Formula, Space group, Case, Theory, Remark, Result, observed
HfZrSi2O8, I-4m2, +1.5% biaxial strain in the (001) plane, MACE-MPA-0 (machine-learned potential), -, E(ε) − E(0) 5.103 meV atom⁻¹; avg. in-plane stress (+ = tension) 4.668 GPa, -
Ta3Fe2NiC, Fd-3m, -, PBE, -, length of lattice vector a 11.33 Å, -
MnFeCo2, Cmm2, -, PET-OMat-S (machine-learned potential), -, bulk modulus 130 GPa, -
GeCSi2O8, P3, pressure: 5 GPa, r2SCAN, -, electron effective mass 0.72 m0, -
Fe3Ni4, C2/m, -, PBE, -, calculated band gap 0.00 eV, -
CdTiO3, Pnma, -, PBE+U, doubtful: it includes the strain energy of another functional's geometry, energy per atom referenced to the Imma structure -8.57 meV atom⁻¹, -
Pb2SbTaO6, Amm2, -, HSE06@PBE, -, calculated lowest direct band-gap energy E_dir 1.797 eV, -
BCT-ZnO, -, -, revPBE, -, calculated band gap 0.90 eV, ZnO (phase not stated): band gap = 3.2 eV (near room temperature)
Li2TaNbO6, R3, -, PBE, doubtful: it includes the strain energy of another functional's geometry, enthalpy of formation -2.62 eV/atom, -
SrCaZrRuO6, Pmmm, -, r2SCAN, doubtful: it includes the strain energy of another functional's geometry, enthalpy of formation -2.77 eV/atom, -
Ca2V2O5, Pbam, +2.4% [100] uniaxial strain, PBE, not the ground state, V/N 12.0 Å^3/atom, -
HfW, P4/mmm, -, PBEsol, -, V/N 18.1 Å^3/atom, -